Computed values

Task: estimate the DFT (r2SCAN) result for HfTaC (space group Pnma).
Answer: width of the photon-energy interval showing hyperbolic behaviour 0.00 eV, chroma in the L*a*b* color space 4, lightness L* 74.2, CIELAB a* -1, CIE 1976 colour parameter b* 4 and minimum plasma frequency over polarization directions 2.91 eV

Q: What does r2SCAN+rVV10 give for ScHfSb (space group P4/nmm)?
A: The width of the photon-energy interval showing hyperbolic behaviour is 0.00 eV, the chroma in the L*a*b* color space is 3, the lightness L* is 71, the CIELAB a* is -2, the CIE 1976 colour parameter b* is 2 and the minimum plasma frequency over polarization directions is 2.07 eV.